Computed values

Calculations on cadmium metastannate (space group Pnma) with SevenNet-l3i5 (machine-learned potential) yield a lowest optical phonon at the zone centre (negative if imaginary) of 40.50 cm⁻¹.
Calculations on ZrNbP (space group I4/mmm) with HSE06 yield a formation energy of -1.2 eV/atom.
With PBEsol, we obtain for MgSc$_2$GeO$_6$ (space group R$\bar{3}$) a bulk modulus of 143 GPa.
With HSE06+BSE, we obtain for Mg$_2$PN$_3$ (space group Cmc2$_1$) (under uniaxial strain of +1% in the [001] direction) a binding energy of the lowest direct exciton of 0.562 eV and a refractive index at 589 nm with excitons of 2.093.
Calculations on MgAlInS$_4$ (space group P222) with PBEsol yield a formation energy of -1.0 eV/atom.
Calculations on Ba$_2$CdH$_6$ (space group Fm$\bar{3}$m) with vdW-DF3-opt2 yield an elastic constant C44 of 26.36 GPa, a Poisson's ratio (Hill average) of 0.224, a longitudinal speed of sound in a polycrystal of 3.847 km/s, a transverse speed of sound in a polycrystal of 2.295 km/s and an elastic Debye temperature of 307.7 K.
Calculations on β-krypton(II) fluoride with GW (G0W0@r2SCAN) yield a calculated band gap of 7.2 eV.
Calculations on Ti2ZrMo2 (space group R-3m) with r2SCAN yield a resistivity times mean free path, ρλ (along c) of 7.958 10⁻¹⁶ Ω m².